Calculated properties

crystal & space group & system & functional & result \\
\hline
Mg$_{2}$GeSiN$_{4}$ & #31 & - & PBEsol & elastic Debye temperature 696.6 K \\
Ti$_{13}$Co$_{2}$ & #2 & - & r²SCAN & density of states within about 0.4 eV of the Fermi level 1.154 states/eV per atom \\
Sc$_{3}$Cu$_{4}$Si$_{2}$(10-10) slab & #189 & 21.9 Å film & PBEsol & work function 3.51 eV \\
Mg$_{2}$NiBr$_{6}$ & #12 & $\mathrm{Te_{Br}}$ (next to 2 Mg and 1 Ni), 1 in 18 & LDA & net spin moment of the cell 5 μB; largest spin moment on one atom 1.326 μB \\